Computed values

When 4H-ZnS (P63mc) is calculated with PBEsol, with HSE06's band energies, the acoustic phonons' share of the electrons' resistance, to the nearest 5% is 0.00 %, the momentum relaxation time of electrons is 57 fs, the electron mobility from full matrix elements, along the best axis is 490 cm²/(V s), the size of the Seebeck coefficient with 10¹⁸ electrons per cm³, by that model is 240 μV/K, the electrons' density-of-states mass on HSE06's bands is 0.20 mₑ and the electron mobility in the basal plane, where the crystal is tetragonal, trigonal or hexagonal is 460 cm²/(V s).
When GaCdAsS (R3m) is calculated with PBEsol, with HSE06's band energies, the acoustic phonons' share of the electrons' resistance, to the nearest 5% is 5 %, the momentum relaxation time of electrons is 170 fs, the electron mobility from full matrix elements, along the best axis is 3800 cm²/(V s), the size of the Seebeck coefficient with 10¹⁸ electrons per cm³, by that model is 160 μV/K, the electrons' density-of-states mass on HSE06's bands is 0.09 mₑ and the electron mobility in the basal plane, where the crystal is tetragonal, trigonal or hexagonal is 3800 cm²/(V s).
We ran PBEsol, with HSE06's band energies on ZnCu2SiTe2S2 (C2) and found that its acoustic phonons' share of the electrons' resistance, to the nearest 5% is 5 %, its momentum relaxation time of electrons is 110 fs, its electron mobility from full matrix elements, along the best axis is 1000 cm²/(V s), its size of the Seebeck coefficient with 10¹⁸ electrons per cm³, by that model is 250 μV/K, its electrons' density-of-states mass on HSE06's bands is 0.19 mₑ and its weighted electron mobility, the mobility times the density-of-states mass to the power 3/2 is 81 cm²/(V s).
We ran PBEsol, with HSE06's band energies on AlAs and found that its acoustic phonons' share of the electrons' resistance, to the nearest 5% is 15 %, its momentum relaxation time of electrons is 93 fs, its electron mobility from full matrix elements, along the best axis is 500 cm²/(V s), its size of the Seebeck coefficient with 10¹⁸ electrons per cm³, by that model is 390 μV/K, its electrons' density-of-states mass on HSE06's bands is 0.74 mₑ and its weighted electron mobility, the mobility times the density-of-states mass to the power 3/2 is 320 cm²/(V s).
We ran PBEsol, with HSE06's band energies on Hg2CuBS4 (I-4) and found that its acoustic phonons' share of the electrons' resistance, to the nearest 5% is 5 %, its momentum relaxation time of electrons is 57 fs, its electron mobility from full matrix elements, along the best axis is 630 cm²/(V s), its size of the Seebeck coefficient with 10¹⁸ electrons per cm³, by that model is 260 μV/K, its electrons' density-of-states mass on HSE06's bands is 0.18 mₑ and its electron mobility in the basal plane, where the crystal is tetragonal, trigonal or hexagonal is 630 cm²/(V s).
We ran PBEsol, with HSE06's band energies on Cd2SiS4 (I-4) (carriers: both) and found that its acoustic phonons' share of the electrons' resistance, to the nearest 5% is 5 %, its electrons' density-of-states mass on HSE06's bands is 0.26 mₑ, its hole mobility from full matrix elements, along the best axis is 19 cm²/(V s), its hole mobility in the basal plane, where the crystal is tetragonal, trigonal or hexagonal is 19 cm²/(V s), its weighted hole mobility, the mobility times the density-of-states mass to the power 3/2 is 44 cm²/(V s) and its momentum relaxation time of holes is 8 fs.
When Zn4OSe3 (P-43m) is calculated with PBEsol, with HSE06's band energies, the acoustic phonons' share of the electrons' resistance, to the nearest 5% is 0.00 %, the momentum relaxation time of electrons is 91 fs, the electron mobility from full matrix elements, along the best axis is 1000 cm²/(V s), the size of the Seebeck coefficient with 10¹⁸ electrons per cm³, by that model is 210 μV/K, the electrons' density-of-states mass on HSE06's bands is 0.15 mₑ and the weighted electron mobility, the mobility times the density-of-states mass to the power 3/2 is 56 cm²/(V s).
When Cs2RbErO3 (C2/m) is calculated with PBEsol, with HSE06's band energies, the acoustic phonons' share of the electrons' resistance, to the nearest 5% is 0.00 %, the momentum relaxation time of electrons is 7 fs, the electron mobility from full matrix elements, along the best axis is 28 cm²/(V s), the size of the Seebeck coefficient with 10¹⁸ electrons per cm³, by that model is 370 μV/K, the electrons' density-of-states mass on HSE06's bands is 0.45 mₑ and the weighted electron mobility, the mobility times the density-of-states mass to the power 3/2 is 8 cm²/(V s).
We ran PBEsol, with HSE06's band energies on GaN (carriers: electrons) and found that its acoustic phonons' share of the electrons' resistance, to the nearest 5% is 15 % and its electrons' density-of-states mass on HSE06's bands is 0.20 mₑ.
When layered alpha-AlLiO2 is calculated with PBEsol, with HSE06's band energies, the acoustic phonons' share of the electrons' resistance, to the nearest 5% is 15 %, the momentum relaxation time of electrons is 44 fs, the electron mobility from full matrix elements, along the best axis is 160 cm²/(V s), the size of the Seebeck coefficient with 10¹⁸ electrons per cm³, by that model is 360 μV/K, the electrons' density-of-states mass on HSE06's bands is 0.52 mₑ and the electron mobility in the basal plane, where the crystal is tetragonal, trigonal or hexagonal is 160 cm²/(V s).
We ran PBEsol, with HSE06's band energies on CdCu2SiTe2S2 (C2) and found that its acoustic phonons' share of the electrons' resistance, to the nearest 5% is 5 %, its momentum relaxation time of electrons is 92 fs, its electron mobility from full matrix elements, along the best axis is 1000 cm²/(V s), its size of the Seebeck coefficient with 10¹⁸ electrons per cm³, by that model is 250 μV/K, its electrons' density-of-states mass on HSE06's bands is 0.17 mₑ and its weighted electron mobility, the mobility times the density-of-states mass to the power 3/2 is 63 cm²/(V s).
When Ag2Cu2TiS4 (I-42m) (carriers: both) is calculated with PBEsol, with HSE06's band energies, the acoustic phonons' share of the electrons' resistance, to the nearest 5% is 25 %, the electrons' density-of-states mass on HSE06's bands is 0.46 mₑ, the hole mobility from full matrix elements, along the best axis is 25 cm²/(V s), the hole mobility in the basal plane, where the crystal is tetragonal, trigonal or hexagonal is 17 cm²/(V s), the hole mobility along c, where the crystal is tetragonal, trigonal or hexagonal is 25 cm²/(V s) and the weighted hole mobility, the mobility times the density-of-states mass to the power 3/2 is 34 cm²/(V s).
When Al2Ca3P4 (C2/c) is calculated with PBEsol, with HSE06's band energies, the acoustic phonons' share of the electrons' resistance, to the nearest 5% is 5 %, the momentum relaxation time of electrons is 17 fs, the electron mobility from full matrix elements, along the best axis is 42 cm²/(V s), the size of the Seebeck coefficient with 10¹⁸ electrons per cm³, by that model is 450 μV/K, the electrons' density-of-states mass on HSE06's bands is 0.99 mₑ and the acoustic phonons' share of the holes' resistance, to the nearest 5% is 0.00 %.
When defect chalcopyrite Al2CdTe4 is calculated with PBEsol, with HSE06's band energies, the acoustic phonons' share of the electrons' resistance, to the nearest 5% is 5 %, the momentum relaxation time of electrons is 57 fs, the electron mobility from full matrix elements, along the best axis is 520 cm²/(V s), the size of the Seebeck coefficient with 10¹⁸ electrons per cm³, by that model is 280 μV/K, the electrons' density-of-states mass on HSE06's bands is 0.24 mₑ and the electron mobility in the basal plane, where the crystal is tetragonal, trigonal or hexagonal is 520 cm²/(V s).
We ran PBEsol, with HSE06's band energies on Al2Zn2S5 (P21) and found that its acoustic phonons' share of the electrons' resistance, to the nearest 5% is 5 %, its momentum relaxation time of electrons is 40 fs, its electron mobility from full matrix elements, along the best axis is 250 cm²/(V s), its size of the Seebeck coefficient with 10¹⁸ electrons per cm³, by that model is 290 μV/K, its electrons' density-of-states mass on HSE06's bands is 0.28 mₑ and its weighted electron mobility, the mobility times the density-of-states mass to the power 3/2 is 35 cm²/(V s).
When DyK3Sb2O6 (P-3m1) is calculated with PBEsol, with HSE06's band energies, the acoustic phonons' share of the electrons' resistance, to the nearest 5% is 5 %, the momentum relaxation time of electrons is 9 fs, the electron mobility from full matrix elements, along the best axis is 21 cm²/(V s), the size of the Seebeck coefficient with 10¹⁸ electrons per cm³, by that model is 470 μV/K, the electrons' density-of-states mass on HSE06's bands is 1.16 mₑ and the electron mobility in the basal plane, where the crystal is tetragonal, trigonal or hexagonal is 21 cm²/(V s).